thallium in copper at +1.5 GPa and 480 °C / PBEsol (remark: positive pressure is hydrostatic tension) / activation energy for vacancy–solute exchange 0.290 eV / relaxation volume of the solute 11.5 Å^3 / pre-exponential frequency factor 2.31 THz
Mg in Al at 300 °C / VASP (PBE) / activation energy for vacancy–solute exchange 0.429 eV / relaxation volume of the solute 5.06 Å^3 / pre-exponential frequency factor 5.24 THz / log10 of the solute diffusion coefficient in cm²/s -12.27